clean Si0.25Ge0.75(001) (2 × 1), band of the Si-Si stretch of SiH bonded to two Cl and Si (mixed with the symmetric Si-Cl stretch of Cl bonded to Si; motion of the slab's own bonds; one mode per cell) at the reacting site after the step SiH2Cl2(g) → SiHCl2* + H* (at the two atoms of one dimer (bare Si and bare Si)), 2.5 nm² supercell | DFT (PBEsol) (remark: not checked against measurements; the product may have lower forms; rough, from few k-points) | integrated IR absorption intensity per cell, summed over both in-plane polarisations: 4.0 km/mol
aqueous Si–N bond cleavage in Si(NHSiH3)2(NH2)-NH2 (Si3N4 cluster model) by H2O with the assistance of NH3, 3 additional explicit water molecules, 1 M etchant, associative mechanism | LC-ωPBE-D3(BJ)/SMD//B3LYP-D4 (remark: this method missed its lab check; in ωB97M-V/SMD it lies below a neighboring minimum, so is no barrier from that side) | G_rel of the 2nd TS (2 H transfers, T = 25 °C, zero at isolated reactants): 61.1 kJ/mol | G(TS3, Si-N breaking) − ΣG(isolated reactants) at 25 °C: 9.9 kJ/mol
amorphous indium-zinc oxide (1:3 In:Zn), Zn atom (bonded to 4 O; 3.38 Å from the defect) at interstitial H (charge -1; as H on metal; nearest metals Zn at 1.6 Å, In at 1.9 Å, Zn at 2.4 Å, Zn at 3.1 Å and Zn at 3.4 Å) | r2SCAN meta-GGA (remark: such values missed their lab check; a learned potential made the glass; usually not the lowest form at this charge; the sign means little, as η is near 1) | ⁶⁷Zn C_Q: 17.1 MHz | electric field gradient asymmetry parameter: 0.96
undercoordinated Si atom with one dangling bond and one bond each to Ge, O and Si in the vicinity of the interface of SiO2 with strained Si0.5Ge0.5(001) lattice-matched to Si, 0.7 Å into the Si0.5Ge0.5 from interface 2, total charge 0, reaction: Si• + HF → Si-F + H | r2SCAN meta-GGA (remark: one path at one site in one model; the released atom ends up bonded, not free; an end point may not be fully relaxed; the path dips below its start; not checked against measurements) | E_IS relative to neutral DB + HF(g): 0.29 eV
N2O(ads) → N2(ads) + O(ads) on Rh(111) at a Cl precoverage of 6.0 nm⁻², 1.01 nm² surface supercell | harmonic transition-state theory on r²SCAN+rVV10//rev-vdW-DF2 (remark: the same calculation in rev-vdW-DF2 missed its lab check on clean surfaces' barriers; the slab's lower magnetic state isn't used) | log10(k_f/s⁻¹) at 200 °C: 6.8 | log10(k_f/s⁻¹) at 300 °C: 7.7 | log10(k_f/s⁻¹) at 400 °C: 8.4 | log₁₀(k_−1/s⁻¹), reverse step, per site with θ = 1 for each reacting adsorbate, T = 300 °C: -11.2 | log10 of the reactive sticking probability at 300 °C, assuming no blocking by the layer: -2.2
a-In–Ga–Zn–O with cation ratio In:Ga:Zn = 5:1:6, O atom (bonded to 1 In and 3 Zn; 3.26 Å from the defect) at interstitial H (charge -1; as H on metal; nearest metals Zn at 1.6 Å, In at 2.6 Å, Zn at 2.7 Å, Ga at 3.1 Å and Zn at 3.1 Å) | r2SCAN meta-GGA (remark: not checked against measurements; a learned potential made the glass; usually not the lowest form at this charge; includes a lasting rearrangement of the glass; without the cell's charged background, about 0.2 eV higher per unit of positive charge; with the core hole its sign may differ) | initial-state contribution to the O 1s binding energy shift from the average over O atoms in the defect-free film: -0.18 eV | O 1s binding energy shift without final-state effects, relative to the same atom in the absence of the defect: -0.10 eV
Al_5/1T-HfS2 (monolayer), lowest-energy flat-lying configuration | r²SCAN+rVV10 | closest Al···Al contact within the cluster: 2.58 Å | d_min to surface S: 2.36 Å | m_s of the cluster (Hirshfeld, net): 0.8 μ_B | binding energy of the cluster to the surface, relative to the free cluster in the same frozen geometry (positive if bound): 4.04 eV
SnS-type phase of monolayer SnS, at +1% biaxial strain, in a form that is relaxed from a start with the two planes slid opposite ways, and the metals close together between the chalcogens, on the polar form's lattice | DFT (PBEsol) (remark: not checked against measurements) | E − E_polar: 415.66 meV per 4-atom cell
GeSe2 in the amorphous state, one Xe atom, lowest-energy solute site in one amorphous cell, centred 3.58 Å from the nearest atom of the solute-free host, minimum solute–host separation r(Xe–Se) = 3.75 Å | r²SCAN+rVV10 (remark: not checked against measurements; a learned potential made the glass) | insertion energy (from the gas phase, negative when bound): -0.30 eV | zero-point energy correction to the solution energy: 0.01 eV
the reaction Ti(N(CH3)2)4* → Ti(CH3NCH2)(N(CH3)2)3* + H* on Si-terminated C54-TiSi2(111) precovered with 13.2 H per nm², 1.82 nm² cell | rev-vdW-DF2 (remark: this method missed its lab check on clean surfaces' barriers; the surface itself rearranges; the layer rearranges into a lower form than its reference; the layer has a lower arrangement that the search missed; counts from the reactant's rearranged layer; the search may have missed a lower arrangement of the layer; may include a further rebuilding of the surface) | activation barrier relative to the adsorbed reactant: 1.18 eV
the reactant complex of the gas-phase protolysis Pt(CH3O)(CH3)2Cp + CH3OH → Pt(CH3O)2(CH3)Cp + CH4, singlet | ωB97X-D3(BJ) | length of the Pt–C bond that is cleaved in the reaction: 2.05 Å | Mayer bond order of the Pt–C bond broken in the reaction: 0.94 | length of the H–O bond that is cleaved in the reaction: 0.99 Å | Mayer bond order of the H–O bond broken in the reaction: 0.90 | Pt–O distance (bond formed in the reaction): 3.48 Å | bond order (Mayer) of the Pt–O bond formed on going from reactants to products: 0.06
amorphous indium-zinc oxide (5:1 In:Zn), O atom (neighbours Zn at 1.99 Å (which has 4 O), In at 2.10 Å (5 O), In at 2.20 Å (5 O), In at 2.38 Å (5 O); 3.97 Å from the defect) at an O vacancy (charge +2; the missing O was bonded to 4 In; nearest metals In at 2.2 Å, In at 2.2 Å, In at 2.4 Å, In at 2.4 Å and In at 3.0 Å), spectral broadening 1 eV, measured ZnO peak used as the energy calibration standard | LAK with a full core hole on r²SCAN geometries (remark: not checked against measurements; a learned potential made the glass) | O K-edge absorption intensity at the top of peak 1 of 3 (as a cross section): 1.05 Mb | oxygen K-edge photoabsorption cross section at peak 2 of 3: 0.73 Mb | σ_abs at the 3rd of 3 O K-edge peaks: 0.48 Mb
Si, defect pair of substitutional Se and substitutional S (SeSi–SSi), total magnetic moment 1 μB for q = +1 and 0 μB for q = 0 | HSE06 hybrid DFT (remark: depends on the cell's size; from an extrapolated curve; such barriers missed their lab check, and real ones can be far lower) | classical e⁻ capture barrier (CCD curve crossing, q_initial = +1): 0.31 eV
amorphous indium-gallium oxide (1:5 In:Ga), Ga atom (bonded to 4 O; 3.91 Å from the defect) at interstitial H (charge +1; as a hydroxyl; nearest metals Ga at 2.2 Å, Ga at 2.5 Å, In at 2.6 Å, Ga at 2.8 Å and Ga at 3.0 Å) | LAK on r²SCAN geometries (remark: such values missed their lab check; a learned potential made the glass) | ⁷¹Ga quadrupole coupling constant (C_Q): -22.1 MHz
In_i near the a-HfO2/a-InGaZn4O7 interface, 2.7 Å into the amorphous HfO2 from interface 1, bonded to 5 O at charge +3, bonded to 2 Hf + 3 O at charge +1 | TASK (remark: one site in one model; one charge is only metastable; not converged with the cell's size; the same calculation in HSE06 missed its lab check) | +3/+2 trap level above the valence band edge of amorphous InGaZn4O7: 3.76 eV | +3/+1 trap level above the valence band edge of amorphous InGaZn4O7: 2.87 eV
an O vacancy near the interface of Hf0.5Zr0.5O2/SiO2 on Si(001), 1.0 Å into the amorphous SiO2 from interface 4, the lower (001) face of Si against SiO2, at a site bonded to 2 Si | HSE06 hybrid DFT (remark: one site in one model; not converged with the cell's size; this method missed its lab check) | U_eff (q = +1): -1.68 eV
gas-phase insertion Ti(N(CH3)2)2Cl2 + SiCl2 → Ti(N(CH3)2)2(SiCl3)Cl | transition-state theory with Eckart tunneling on PW6B95-D3(BJ)//ωB97X-D3(BJ) (remark: the same calculation in ωB97M-V missed its lab check on rates; overstated, as the saddle lies below the reactants; may be far slower at low pressure) | log10 rate constant (cm3 molecule-1 s-1, 100 °C, high-P limit): -10.1 | log10 rate constant (cm3 molecule-1 s-1, 200 °C, high-P limit): -11.2 | log10 rate constant (cm3 molecule-1 s-1, 300 °C, high-P limit): -12.0 | log10 rate constant (cm3 molecule-1 s-1, 400 °C, high-P limit): -12.5
V_O + H near the interface of a-HfO2 on a-SiO2 (model 2), depth in a-HfO2 = 1.0 Å, relative to interface 1 | HSE06 hybrid DFT (remark: one site in one model; the passivant doesn't stay bonded at the defect; its depth differs with its charge) | integrated spin density in charge state +2: 1 μ_B | H–O bond length, the shortest bond of the H atom, in charge state +2: 0.965 Å | IAO charge of the H atom, charge state +2: 0.43 e | peak single-atom spin from Hirshfeld population analysis, on Hf, in the +2 charge state: 0.29 μ_B
bare GaN(10-10), band of the symmetric C-H stretch of CH3 bonded to Si (the lower in wavenumber of 2 such; one mode per cell) at the reacting site after the step SiMe3(NMe2) → SiMe3* + NMe2*, 1.0 nm² cell | DFT (PBEsol) (remark: not checked against measurements; the product may have lower forms; rough, from few k-points) | integrated IR absorption intensity per cell, summed over both in-plane polarisations: 27 km/mol
atomic F adsorbed on Si-terminated TaSi2(10-12) precovered with 2.6 SiCl per nm², 1.53 nm² cell | optB88-vdW//rev-vdW-DF2 (remark: the same calculation in rev-vdW-DF2 missed its lab check on clean surfaces) | ΔE_ads (negative for stable adsorption): -5.13 eV | coverage-induced change in adsorption energy from the clean surface (positive if weaker): -0.04 eV
a-SiO2 with a low mass density, reaction Si-O + HCl → Si-Cl + H-O of one molecule with one Si-O bond, for one representative 1.62 Å Si–O bond, attacked Si coordinated by 4 O, leaving O by 2 Si, Si–O–Si angle 123° | r²SCAN+rVV10 (remark: this method missed its lab check on reaction energies; the glass is a bond-switching model) | change in Gibbs free energy on reaction at 1 bar per gaseous species and 25 °C: 1.33 eV | change in Gibbs free energy on reaction at 1 bar per gaseous species and 400 °C: 1.90 eV | change in Gibbs free energy on reaction at 1 bar per gaseous species and 900 °C: 2.63 eV
reaction N2H4* → 2 NH2* on Ru(10-15) precovered with 1.2 dmbd per nm², 1.69 nm² cell, dmbd: 2,3-dimethylbutadiene | harmonic transition-state theory on RPBE//rev-vdW-DF2 (remark: any barrier to entering the layer is left out) | log10 of the reactive sticking probability at 300 °C, assuming no blocking by the layer: 0.0
vacant As site close to the coherent, pseudomorphic In0.5Al0.5As/In0.5Ga0.5As(001) interface, In0.5Al0.5As side of interface 1, d = 5.1 Å, NN = 2 Al + 2 In | HSE06 hybrid DFT (remark: one site in one model; the defect moves or rebonds away from this site; includes a wider rearrangement of the stack; not converged with the cell's size; this method missed its lab check) | U_eff (q = -2): -0.20 eV
AlN, defect pair of a substitutional S impurity at the N site and a substitutional Ca impurity at the Al site (SN–CaAl), most stable configuration of each charge state | r2SCAN meta-GGA (remark: not checked against measurements) | lowest principal value of the force dipole tensor at defect charge q = 0 (positive when it dilates the crystal): 24.5 eV | middle principal value of the elastic dipole tensor P_ij at q = 0 (positive = expands the crystal): 35.8 eV | largest principal value of the elastic dipole tensor in charge state 0 (positive for lattice expansion): 35.8 eV
Ta-O hydrolysis step in acidic wet etching of Ta2O5 (modeled by the TaO(OH)2-OTaO(OH)2 cluster) with aqueous H3O⁺, 4 additional explicit water molecules, 1 M etchant, hydrolysis | ωB97M-V/SMD//B3LYP-D4 (remark: this method missed its lab check; the change with temperature is unreliable; the metal has fewer neighbors than in many solids, so may react far more easily than its film; the metal may hold too few waters; ωB97M-V's barriers on metals are below measured ones; forms with a further bridge, which can be much lower, were left out) | log₁₀(k_TST/s⁻¹) per bond (80 °C, [etchant] = 1 M): 3.2 | log₁₀(k_TST/s⁻¹) per bond (160 °C, [etchant] = 1 M): 4.9
regular Si-Si bond with added OH near the interface of Si4O5N2 on Si(001), 1.0 Å deep in Si, measured from interface 1 | HISS (remark: one site in one model; a lower structure may be missing; the defect moves or rebonds away from this site; not checked against measurements) | E_b (>0 bound, free OH radical reference) with E_F at the CBM of Si: 3.73 eV
OH/H-terminated GaAs(110) surface, with one OH atop every topmost Ga and one H atop every topmost As, recoil ejection of OH from the surface, OH with 1 O-Ga bond to the surface given 4.743 eV of translational energy straight out along the normal, its O starting 0.49 Å under the highest atom, single run in a 1.35 nm² cell at 0 K | r²SCAN molecular dynamics | OH displacement along the outward normal at t = 7.62 fs: 0.53 Å | OH displacement along the outward normal at t = 16.37 fs: 1.04 Å | OH displacement along the outward normal at t = 26.87 fs: 1.51 Å | OH displacement along the outward normal at t = 41.87 fs: 2.03 Å | OH displacement along the outward normal at t = 59.87 fs: 2.53 Å | OH displacement along the outward normal at t = 80.87 fs: 3.00 Å
hydroxylated monoclinic HfO2(-111), with 2.3 terminal OH and 2.3 bridging OH per nm², reaction O-H* + SiMeCl3 → O-SiMeCl2* + HCl (first ligand exchange), 1.31 nm² cell | HSE06-D3(BJ)//r²SCAN+rVV10 (remark: not checked against measurements) | net energy change from isolated reactants to isolated products: -1.08 eV | ΔE_rxn (separated reactants → separated products, best site found): -1.22 eV | E(adsorbed products before desorption) − E(separated reactants): -1.70 eV | ΔE for desorption of the volatile product: 0.62 eV
free monolayer of h-BN, recoil ejection of N from the surface, highest-lying N (3 N-B bonds to the surface) kicked 50° from the outward normal at a random open azimuth, 4.06 nm² in-plane cell, 0 K | RPBE on r²SCAN geometries (remark: not checked against measurements) | energy cost of removing a neutral nitrogen atom with all atomic positions fixed: 12.57 eV
interstitial O in the HfO2/Ge(001) interface region, 0.5 Å into the Ge from interface 1, the upper (001) face of Ge against HfO2, bonded to 2 Ge at charge +2, bonded to 1 Ge + 1 Hf at charge -2 | r2SCAN meta-GGA (remark: one site in one model; one charge is only metastable; includes a wider rearrangement of the stack; not converged with the cell's size; the same calculation in HSE06 missed its lab check) | +2/+1 CTL with respect to the VBM of Ge: -0.03 eV | +2/0 CTL with respect to the VBM of Ge: -0.12 eV | +1/0 CTL with respect to the VBM of Ge: -0.21 eV
a free-standing (100) film of 6 cation layers cut from non-polar orthorhombic (Pbcn) Hf0.5Zr0.5O2, indexed on a 4.9 × 5.7 × 5.2 Å cell, Hf and Zr in alternate planes, at -3% biaxial strain, bare | one-shot HSE06 on r²SCAN+rVV10 orbitals and geometries (remark: not checked against measurements; it may have no barrier to the lower form; only metastable) | surface energy (mean of both faces, relative to the equally strained crystal): 2.02 J/m^2 | total energy referenced to the zero-strain bulk monoclinic phase (space group P21/c): 715.4 meV per cation
alpha-Al2O3 (R-3c, rhombohedral), defect pair of a substitutional N impurity at the O site and a substitutional Ge impurity at the Al site (NO–GeAl), most stable configuration of each charge state | HSE06 hybrid DFT (remark: not checked against measurements) | trap level E_t − E_v (+/0): 1.97 eV | pressure coefficient of the energy separation from the VBM up to the (+1/0) level: -3 meV/GPa | d(E_C − E_T)/dp, +1/0 level: 54 meV/GPa